Computed values

rhombohedral Mg₅Zn [No. 155] / HISS / calculated energy gap 0.00 eV
orthorhombic TiGeSi₂O₈ [No. 71], (001) biaxial strain, ε = +0.8% / DFT (PBEsol) / atomic volume 9.0 Å³/atom
1T-titanium ditelluride [No. 164] / rVV10 (remark: without LO-TO splitting) / top zone-centre optical mode 250 cm-1
cubic SbRh₃ [No. 221] / rVV10 / density of states within about 0.2 eV of the Fermi energy 0.591 states/eV per atom / mean Fermi speed 3.141 10⁵ m/s
Al2AsSb [P-4m2], -1% uniaxial strain along [110] / PBEsol+D3(BJ) / atomic volume 25.1 Å³/atom
hexagonal Ti₃Pt₂NiGa₃ [No. 189] / PET-OMat-S (machine-learned potential) / elastic constant C44 96.55 GPa / ν_VRH 0.297 / longitudinal acoustic velocity (polycrystalline average) 4.936 km/s / vt (polycrystal) 2.651 km/s / elastic-constant Debye temperature TD 355.4 K
LiCa2AgBr6 [R3] / DFT (PBEsol) / elastic constant C33 40.63 GPa / elastic constant C44 9.95 GPa / ν_VRH 0.362 / longitudinal acoustic velocity (polycrystalline average) 3.167 km/s / vt (polycrystal) 1.474 km/s / elastic-constant Debye temperature TD 163.2 K
trigonal CsNaSeF₆ [No. 149] / PBEsol+D3(BJ) / atomic volume 19.4 Å³/atom
tetragonal Ir₂Ni₄In₂BC [No. 139] / hybrid DFT (HSE06) / calculated energy gap 0.00 eV
monoclinic B₈P₅Sb₃ [No. 6] / DFT (r2SCAN) / lowest Γ-point phonon frequency excluding acoustic modes (imaginary reported as negative) 91.71 cm-1
ZnO (zinc oxide), (101̄0) biaxial strain, ε = -0.75% / DFT (r2SCAN) / strain energy 0.779 meV per atom / average in-plane stress (tensile positive) -1.403 GPa
trigonal GaAl₃As₃Sb [No. 156] / GFN1-xTB (tight binding) (remark: without LO-TO splitting) / top zone-centre optical mode 394 cm-1